First-principles data

When Ti<sub>Al</sub>–H<sub>i</sub> in wurtzite AlN (defect charge of 0) is calculated with r²SCAN, the average Bader charge of 3 N atoms 1.9 Å from the defect center is -2.14 e, the average Bader charge of 2 Al atoms 2.3 Å from the defect center is 2.41 e, the average Bader charge of 2 Al atoms 2.7 Å from the defect center is 2.40 e, the q<sub>Bader</sub>(N) at 2.9 Å from the defect centre (mean of 3 atoms, lower-valued of 2 distinct sets there) is -2.38 e, the partial charge q from Bader analysis of one N atom 2.9 Å away from the defect center, the higher in signed value of 2 types there is -2.23 e and the Q_Al (Bader, single atom at r = 3.3 Å from the defect centre) is 2.40 e.
We ran r2SCAN on r2SCAN+rVV10 geometries on a surface N atom (bonded to 3 Si; 3.6 Å below the adsorbate-free surface's top heavy atom) beside intact adsorbed BuNH2 on a-Si<sub>3</sub>N<sub>4</sub> surface at coverages of 4.3 nm⁻² for NH<sub>2</sub> and 4.3 nm⁻² for NH (0.86 nm⁻² coverage) (remark: one small patch, and a learned potential made the glass; the surface is metastable, as it has a lower form; a bond of the surface opens) and found that its ground-state q<sub>Bader</sub>(N) is -2.28 e and its Bader charge on core-ionised N, counting the hole's positive charge is -1.71 e.